Formula  Space group  Case  Functional  Remark  Result
SiC  P6_3mc, No. 186  He interstitial at a threading edge dislocation, 4H polytype, Burgers vector 1/3⟨11-20⟩, line along [0001], glide plane (1-100), lowest core structure found, one defect per 10.1 Å of line  r²SCAN  this method missed its lab check in Si; may not be converged with the cell's size; a better reconstructed core would probably bind less  binding energy to the dislocation (positive = attractive) at a Fermi level 0.69 eV above the VBM 1.54 eV; binding energy to the dislocation (positive = attractive) at a Fermi level 1.38 eV above the VBM 1.56 eV
GaAs  F-43m, No. 216  Ga-site Ge at a perfect (undissociated) screw dislocation, Burgers vector 1/2⟨110⟩, line along ⟨110⟩, core structure: glide set, reconstructed with a double period, one defect per 16.0 Å of line  HSE06 on r2SCAN geometries  the same calculation in r2SCAN missed its lab check in Si  Eb to the dislocation (q = +1, Eb > 0 attractive) 0.39 eV